crystal; symmetry; method; result
Hf3IrC; Cmcm; r2SCAN meta-GGA; "average QTAIM atomic volume of Hf 14.0 Å3; average QTAIM atomic volume of Ir 27.7 Å3; average QTAIM atomic volume of C 14.1 Å3"
PrScSi; I4/mmm; r2SCAN meta-GGA; "average QTAIM atomic volume of Pr 24.8 Å3; average QTAIM atomic volume of Sc 15.2 Å3; average QTAIM atomic volume of Si 34.1 Å3"
HoCoSn; Pnma; r2SCAN meta-GGA; "average QTAIM atomic volume of Ho 17.3 Å3; average QTAIM atomic volume of Co 17.6 Å3; average QTAIM atomic volume of Sn 27.0 Å3"
MgNi2O4; Cm; r²SCAN+U; "average QTAIM atomic volume of Mg 4.8 Å3; average QTAIM atomic volume of Ni 8.1 Å3; average QTAIM atomic volume of O 12.0 Å3"
YAgSnS3; Pnma; r2SCAN meta-GGA; "average QTAIM atomic volume of Ag 20.8 Å3; average QTAIM atomic volume of Y 15.4 Å3; average QTAIM atomic volume of Sn 23.8 Å3; average QTAIM atomic volume of S 27.1 Å3"
La4HfN5; I4; r2SCAN meta-GGA; "average QTAIM atomic volume of La 19.9 Å3; average QTAIM atomic volume of Hf 12.4 Å3; average QTAIM atomic volume of N 15.9 Å3"
C8H16Cl5NbO2; P-1; r²SCAN+rVV10; "average QTAIM atomic volume of Nb 10.5 Å3; average QTAIM atomic volume of H 6.3 Å3; average QTAIM atomic volume of C 9.7 Å3; average QTAIM atomic volume of O 12.9 Å3; average QTAIM atomic volume of Cl 31.5 Å3"
colquiriite-type LiCaNiF6; -; r²SCAN+U; "average QTAIM atomic volume of Li 2.9 Å3; average QTAIM atomic volume of Ca 12.0 Å3; average QTAIM atomic volume of Ni 7.0 Å3; average QTAIM atomic volume of F 14.5 Å3"
ordered LiVSe1.5S0.5; P3m1; r2SCAN meta-GGA; "average QTAIM atomic volume of Li 3.6 Å3; average QTAIM atomic volume of V 10.6 Å3; average QTAIM atomic volume of Se 27.7 Å3; average QTAIM atomic volume of S 25.4 Å3"
LiCaAlN2; P2_1/c; r2SCAN meta-GGA; "average QTAIM atomic volume of Li 3.0 Å3; average QTAIM atomic volume of Ca 11.9 Å3; average QTAIM atomic volume of Al 4.0 Å3; average QTAIM atomic volume of N 19.0 Å3"
Ba3Ca2Sb3; P6_3/mcm; r²SCAN+rVV10; "average QTAIM atomic volume of Ba 32.3 Å3; average QTAIM atomic volume of Ca 17.1 Å3; average QTAIM atomic volume of Sb 53.0 Å3"
Sr2PdRhO6; C2/m; r2SCAN meta-GGA; "average QTAIM atomic volume of Sr 16.0 Å3; average QTAIM atomic volume of Pd 16.1 Å3; average QTAIM atomic volume of Rh 10.0 Å3; average QTAIM atomic volume of O 12.7 Å3"
Hf2V3Ru; P6_3/mmc; r2SCAN meta-GGA; "average QTAIM atomic volume of Hf 15.3 Å3; average QTAIM atomic volume of V 14.3 Å3; average QTAIM atomic volume of Ru 23.2 Å3"
ordered AuIn1.5Ga4.5; Immm; r2SCAN meta-GGA; "average QTAIM atomic volume of Au 23.3 Å3; average QTAIM atomic volume of In 23.0 Å3; average QTAIM atomic volume of Ga 18.1 Å3"
RhPtAgSn; F-43m; r2SCAN meta-GGA; "average QTAIM atomic volume of Rh 16.7 Å3; average QTAIM atomic volume of Pt 19.0 Å3; average QTAIM atomic volume of Ag 14.7 Å3; average QTAIM atomic volume of Sn 15.2 Å3"
C16H40As2N2Se6; P-1; r²SCAN+rVV10; "average QTAIM atomic volume of C 8.8 Å3; average QTAIM atomic volume of H 6.3 Å3; average QTAIM atomic volume of As 25.2 Å3; average QTAIM atomic volume of N 7.2 Å3; average QTAIM atomic volume of Se 34.9 Å3"
Y2Pt9Sn; P4/mmm; r2SCAN meta-GGA; "average QTAIM atomic volume of Y 12.1 Å3; average QTAIM atomic volume of Pt 18.3 Å3; average QTAIM atomic volume of Sn 13.6 Å3"
Ta2Nb4W; P-1; r2SCAN meta-GGA; "average QTAIM atomic volume of Ta 17.9 Å3; average QTAIM atomic volume of Nb 16.9 Å3; average QTAIM atomic volume of W 20.1 Å3"
MgZn5; Cmmm; r2SCAN meta-GGA; "average QTAIM atomic volume of Mg 5.8 Å3; average QTAIM atomic volume of Zn 17.0 Å3"
Ba2Cu2CoO2S2; I4/mmm; r2SCAN meta-GGA; "average QTAIM atomic volume of Ba 23.1 Å3; average QTAIM atomic volume of Cu 12.8 Å3; average QTAIM atomic volume of Co 11.8 Å3; average QTAIM atomic volume of O 12.7 Å3; average QTAIM atomic volume of S 23.2 Å3"
Rb2TaSeCl5; I4mm; r²SCAN+rVV10; "average QTAIM atomic volume of Rb 27.2 Å3; average QTAIM atomic volume of Ta 11.6 Å3; average QTAIM atomic volume of Se 34.8 Å3; average QTAIM atomic volume of Cl 30.4 Å3"
Ag4SbTe2; C2; r²SCAN+rVV10; "average QTAIM atomic volume of Ag 20.3 Å3; average QTAIM atomic volume of Sb 27.0 Å3; average QTAIM atomic volume of Te 30.4 Å3"
FrGdHgSe3; Cmcm; r²SCAN+rVV10; "average QTAIM atomic volume of Fr 41.8 Å3; average QTAIM atomic volume of Gd 17.5 Å3; average QTAIM atomic volume of Hg 24.2 Å3; average QTAIM atomic volume of Se 36.1 Å3"
KHSO5·H2O; C2/c; r²SCAN+rVV10; "average QTAIM atomic volume of K 18.5 Å3; average QTAIM atomic volume of H 1.7 Å3; average QTAIM atomic volume of S 3.8 Å3; average QTAIM atomic volume of O 15.9 Å3"